Simulation summary

amorphous multicomponent oxide with In, Ga and Zn cations in a mole ratio of 1:3:6, O atom (bonded to 1 Ga and 3 Zn; 3.34 Å from the defect) at an O vacancy (charge +2; the missing O was bonded to 1 Ga and 3 Zn; nearest metals Zn at 2.0 Å, Zn at 2.5 Å, Zn at 2.8 Å, Zn at 2.8 Å and Ga at 3.0 Å) | LAK on r²SCAN geometries (remark: such values missed their lab check; a learned potential made the glass; includes a lasting rearrangement of the glass; the sign means little, as η is near 1) | C_Q(¹⁷O) -2.15 MHz
non-crystalline In-Ga oxide of metal composition In:Ga = 1:5, O atom (bonded to 3 Ga; 3.80 Å from the defect) at an O vacancy (charge 0; the missing O was bonded to 3 Ga; nearest metals Ga at 1.5 Å, Ga at 1.7 Å, Ga at 1.9 Å, Ga at 3.6 Å and Ga at 3.6 Å) | LAK on r²SCAN geometries (remark: such values missed their lab check; a learned potential made the glass) | C_Q(¹⁷O) 4.80 MHz
non-crystalline In-Zn oxide of metal composition In:Zn = 2:1, O atom (bonded to 2 In and 2 Zn; 3.16 Å from the defect) at an O vacancy holding two H (charge +2; as one H on metal and a hydroxyl; the missing O was bonded to 4 In; nearest metals In at 1.9 Å, In at 2.0 Å, In at 2.4 Å, In at 2.6 Å and In at 3.3 Å) | DFT-r2SCAN (remark: such values missed their lab check; a learned potential made the glass; includes a lasting rearrangement of the glass) | C_Q(¹⁷O) 2.52 MHz | asymmetry ηQ of the quadrupole coupling tensor 0.54
amorphous In-Ga-Zn oxide (In:Ga:Zn = 10:1:1), O atom (bonded to 3 In and 1 Ga at 1.82 to 2.46 Å), defect-free, quenched sample 6 | HSE06 on r²SCAN geometries (remark: such values missed their lab check; a learned potential made the glass; the sign means little, as η is near 1) | C_Q(¹⁷O) -2.95 MHz
non-crystalline In-Ga oxide of metal composition In:Ga = 2:1, O atom (bonded to 2 In and 2 Ga at 1.87 to 2.42 Å), defect-free, melt-quenched sample 5 | HSE06 on r²SCAN geometries (remark: such values missed their lab check; a learned potential made the glass) | C_Q(¹⁷O) 2.49 MHz
non-crystalline Ga-Zn oxide of metal composition Ga:Zn = 5:1, O atom (bonded to 3 Ga; 3.66 Å from the defect) at interstitial H (charge +1; as a hydroxyl; nearest metals Ga at 2.5 Å, Ga at 2.6 Å, Ga at 3.1 Å, Ga at 3.4 Å and Ga at 3.5 Å) | DFT-r2SCAN (remark: such values missed their lab check; a learned potential made the glass) | C_Q(¹⁷O) 4.77 MHz | asymmetry ηQ of the quadrupole coupling tensor 0.77
amorphous multicomponent oxide with In, Ga and Zn cations in a mole ratio of 2:1:2, O atom (bonded to 3 In and 1 Zn; 2.72 Å from the defect) at an O vacancy holding one H (charge +1; as H on metal; the missing O was bonded to 3 In and 1 Zn; nearest metals In at 1.8 Å, Zn at 2.0 Å, In at 2.2 Å, Ga at 3.5 Å and Zn at 3.7 Å) | DFT-r2SCAN (remark: such values missed their lab check; a learned potential made the glass; includes a lasting rearrangement of the glass) | C_Q(¹⁷O) -2.44 MHz | asymmetry ηQ of the quadrupole coupling tensor 0.29
non-crystalline In-Zn oxide of metal composition In:Zn = 1:1, O atom (bonded to 1 In and 3 Zn at 1.86 to 2.09 Å), defect-free, melt-quenched sample 6 | DFT-r2SCAN (remark: such values missed their lab check; a learned potential made the glass) | C_Q(¹⁷O) 1.36 MHz | asymmetry ηQ of the quadrupole coupling tensor 0.51
amorphous multicomponent oxide with In, Ga and Zn cations in a mole ratio of 1:2:1, O atom (bonded to 3 In and 1 Ga; 3.99 Å from the defect) at an O vacancy holding two H (charge 0; as two H on metals; the missing O was bonded to 1 In, 1 Ga and 1 Zn; nearest metals Zn at 1.8 Å, Ga at 2.1 Å, In at 2.6 Å, Ga at 3.1 Å and Ga at 3.2 Å) | LAK on r²SCAN geometries (remark: such values missed their lab check; a learned potential made the glass) | C_Q(¹⁷O) 2.92 MHz
amorphous In-Ga-Zn oxide (In:Ga:Zn = 1:3:2), O atom (bonded to 2 Ga and 1 Zn; to 2 Ga and 2 Zn without the defect; 2.90 Å from the defect) at an O vacancy (charge +2; the missing O was bonded to 2 Ga and 1 Zn; nearest metals Ga at 1.9 Å, Zn at 2.6 Å, Ga at 2.6 Å, Ga at 3.3 Å and Zn at 3.4 Å) | HSE06 on r²SCAN geometries (remark: such values missed their lab check; a learned potential made the glass) | C_Q(¹⁷O) 5.25 MHz
amorphous multicomponent oxide with In, Ga and Zn cations in a mole ratio of 3:1:1, O atom (bonded to 3 In and 1 Zn; 2.38 Å from the defect) at an O vacancy (charge +2; the missing O was bonded to 2 In and 1 Ga; nearest metals Ga at 1.7 Å, In at 2.1 Å, In at 2.3 Å, In at 3.2 Å and Ga at 3.3 Å) | LAK on r²SCAN geometries (remark: such values missed their lab check; a learned potential made the glass) | C_Q(¹⁷O) -1.33 MHz
amorphous multicomponent oxide with In, Ga and Zn cations in a mole ratio of 2:3:1, O atom (bonded to 1 In, 1 Ga and 1 Zn; 3.92 Å from the defect) at an O vacancy (charge 0; the missing O was bonded to 2 In and 1 Ga; nearest metals Ga at 1.5 Å, In at 2.4 Å, In at 2.5 Å, Zn at 2.9 Å and Ga at 2.9 Å) | LAK on r²SCAN geometries (remark: such values missed their lab check; a learned potential made the glass) | C_Q(¹⁷O) 4.27 MHz